formula & space group & case & method & remark & result \\
\hline
BaSrGa2Sn2 & P4mm & - & BEEF-vdW & - & density of states within about 0.2 eV of the Fermi energy 0.657 states/eV per atom \\
KNaCdO$_2$ & #12 & - & rev-vdW-DF2 & doubtful: it includes the strain energy of another functional's geometry & enthalpy of formation -1.29 eV per atom \\
ordered Ge$_{0.5}$Si$_{0.5}$O$_2$ & #65 & (010) plane strained biaxially by +0.8% & PBEsol on HSE06 bands+SOC & - & isotropically averaged electron mobility μ$_e$ at 300 K 378.6 cm²/Vs; average electron mobility in the strained plane at 300 K 402.9 cm²/Vs; μ$_e$,⊥(300 K) along the strain-plane normal 330.0 cm²/Vs \\
Au$_3$BiTe$_4$ & #12 & - & PET-OMAD-S (machine-learned potential) & - & atomic volume 26.1 Å^3/atom \\
ZnGaAl & #216 & - & PBEsol & - & bulk modulus B$_0$ 70 GPa \\
Ag3Al5 & P-6m2 & - & HSE06 & without LO-TO splitting & highest Γ-point phonon frequency 274 1/cm \\
La2AgP2O & C2/m & - & MACE-MPA-0 (machine-learned potential) & - & Voigt–Reuss–Hill shear modulus 31.26 GPa; aggregate Young's modulus Y (VRH) 82.45 GPa; polycrystalline Poisson's ratio ν (Hill average) 0.319; polycrystalline longitudinal elastic wave velocity v$_l$ 4.403 km/s; S-wave velocity of the polycrystalline material 2.270 km/s; Debye temperature (elastic) 273.6 K \\
CaZnSi & C2/m & - & PET-MAD-S 1.6 (machine-learned potential) & - & lowest optical-branch frequency at the BZ center (negative for an imaginary mode) 95.36 1/cm \\